DFT results

Zr2VAlN (P4/mmm) / r²SCAN / electrons per atom (filled shells, Zr 4d): 3.0 / band centre from the Fermi level (filled shells, Zr 4d): -2.50 eV / electrons per atom (filled shells, V 3d): 3.7 / band centre from the Fermi level (filled shells, V 3d): -1.88 eV / electrons per atom (filled shells, Al 3p): 2.4 / band centre from the Fermi level (filled shells, Al 3p): -2.64 eV
La5CrPb3 (P-62m, #189) / r²SCAN / magnetic moment: 0.0 μB per atom
Nb7Te12 (C2/m, #12) / r²SCAN+rVV10 (remark: metallic, and in good metals electrons carry most of the heat) / bulk over shear modulus: 1.71 / longitudinal sound speed: 3.43 km/s / transverse sound speed: 1.97 km/s / mean sound speed: 2.18 km/s / Debye temperature: 219 K / minimum lattice thermal conductivity: 0.46 W/(m K)
HfPt4Zn2In (P4/mmm, #123) / r²SCAN / mean Bader charge (Hf): 1.92 e / mean Bader charge (Pt): -0.99 e / mean Bader charge (Zn): 0.54 e / mean Bader charge (In): 0.96 e
CuZn(OH)3Cl (P21/m, #11) / r²SCAN+U+rVV10 / electrons per atom (filled shells, H 1s): 0.3 / band centre from the valence band top (filled shells, H 1s): -6.32 eV / electrons per atom (filled shells, Cl 3p): 5.7 / band centre from the valence band top (filled shells, Cl 3p): -1.91 eV
BaCa2MgPt (P4/mmm, #123) / r²SCAN / colour CIELAB (L*): 76 / colour CIELAB (a*): 2 / colour CIELAB (b*): 6 / colour CIELAB (C*): 6
Pd2CuAg6 (C2/m, #12) / r²SCAN / resistivity times mean free path along worst axis: 10.9 ×10⁻¹⁶ Ω m²
In2Se3 (I41md, #109) / r²SCAN+rVV10 shifted to the HSE06 gap / refractive index at 589 nm (across c): 2.57 / refractive index at 589 nm (along c): 2.54
CaCu5-type LaNi5 (P6/mmm, #191) / r²SCAN / field gradient Vzz (La): 6.95 ×10²¹ V/m² / field gradient's asymmetry (La): 0.00 / quadrupole coupling size (La): 34.6 MHz / highest NQR line (La): 7.42 MHz
Ac2TcO5 (I4/m, #87) / r²SCAN / nearest neighbours (Tc–O): 1.92 Å / nearest neighbours (Ac–O): 2.49 Å
stannite-type Cu2FeSnSe4 / r²SCAN / mean Bader basin volume (Cu): 15.2 Å³ / mean Bader basin volume (Fe): 14.6 Å³ / mean Bader basin volume (Sn): 22.1 Å³ / mean Bader basin volume (Se): 29.2 Å³
Ba3Au2In4 (C2/m, #12) / r²SCAN / shear modulus: 18.9 GPa / Young's modulus: 48.5 GPa / Poisson ratio: 0.28 / density: 7.50 g/cm³ / hydrostatic bulk modulus: 35.5 GPa / universal anisotropy index: 0.53
ScPd6Ga (Cmmm, #65) / r²SCAN / absorption of a small sphere in water (400 to 700 nm): 12 μm²/μm³ / absorption of a small sphere in water (700 to 1350 nm): 4.3 μm²/μm³
cubic Mg3Sb2 / r²SCAN+rVV10 / electrons per atom (filled shells, Sb 5s): 1.8 / band centre from the valence band top (filled shells, Sb 5s): -8.78 eV / electrons per atom (filled shells, Sb 5p): 5.0 / band centre from the valence band top (filled shells, Sb 5p): -1.80 eV
TaCoAl (P-62m, #189) / r²SCAN / interband ε2 (0.5 eV): 20 / interband ε2 (0.75 eV): 20 / interband ε2 (1 eV): 22 / interband ε2 (1.25 eV): 29 / interband ε2 (1.5 eV): 32 / interband ε2 (2 eV): 29
Pt3AlO8 (R-3m, #166) / r²SCAN+rVV10 / resistivity times mean free path along worst axis: 229 ×10⁻¹⁶ Ω m² / spin polarisation of current: -96 %